1. ZB gallium(III) arsenide, hydrogen–gallium complex (H_i–Ga_As), charge 0, spin 1/2, about Cs symmetry, nucleus: As with 4 Ga at 2.43 to 2.46 Å, 3.87 Å from the atom with the most spin: HSE06 quadrupole coupling constant e²qQ/h of ⁷⁵As 17.3 MHz, asymmetry parameter η 0.04, net spin within the atom's Voronoi cell 0.062 electrons, spin-up minus spin-down s occupation in the atom's PAW sphere 0.002 electrons, p-orbital spin population in the atom's PAW sphere 0.033 electrons, integrated d spin density inside the atomic PAW sphere 0.001 electrons